Within r²SCAN, Fe₂RuZnN in P4/mmm is found to have an unscreened Drude plasma energy of 3.17 eV, a smallest principal Drude plasma energy ħω_p of 2.10 eV, a position of the lowest plasmon resonance of 14.48 eV, a percentage of solar radiation absorbed by an opaque slab of 45 %, a visible light transmittance of a 10 nm film of 24 % and a bandwidth of hyperbolic dispersion of 0.00 eV.